[MACE-MPA-0 (machine-learned potential)] TiAg3 in Fm-3m: V/N = 18 Å^3/atom